Simulation summary

K4Au4Se2TeS (space group Imm2) | r²SCAN | mean electron mass 0.45 m_e
tetragonal MgCu2I4 (space group I-42m, #121) | r²SCAN | mean electron mass 0.25 m_e
monoclinic Ti2Tl2O7 (space group C2/m, #12) | N12 | mean electron mass 0.91 m_e
orthorhombic ordered Cd0.4Hg0.6S0.6Se0.4 (space group Imm2, #44) | r2SCAN+D3(BJ) (remark: doubtful: the gap is so narrow that the bands may be inverted) | mean electron mass 0.03 m_e
Na6Al2AsP3 (space group Cm) | GGA-PBEsol | mean electron mass 0.19 m_e
orthorhombic GaLuCsF7 (space group Amm2, #38) | GGA-PBEsol | mean electron mass 0.60 m_e
cubic CdHe2HfF6 (space group Fm-3m, #225) | EV93 | mean electron mass 0.80 m_e
triclinic HfSe2Cl2 (space group P-1, #2) | rVV10 | mean electron mass 0.91 m_e